1. Re$_3$Se$_4$Te$_2$ in No. 164: r2SCAN+rVV10 (remark: without LO-TO splitting) maximum zone-center phonon frequency (no LO-TO splitting) 217 cm^-1